Computed values

When a pair made of a titanium-on-indium substitution and a nitrogen-on-oxygen substitution in bixbyite In2O3 (charge +1, spin 1/2, on the In site with 6 O at a mean 2.19 Å, about C1 symmetry, nucleus: In with 5 O at 2.09 to 2.20 Å and 1 N at 2.50 Å, 2.5 Å from the atom with the most spin) is calculated with HSE06 (remark: this charge is never the stable one), the quadrupole coupling eQVzz/h of ¹¹⁵In is -105 MHz, the field-gradient asymmetry η is 0.63, the net spin on the atom (in its Voronoi cell) is 0.009 electrons, the net s spin on the atom (in its PAW sphere) is -0.007 electrons and the net d spin on the atom (in its PAW sphere) is 0.010 electrons.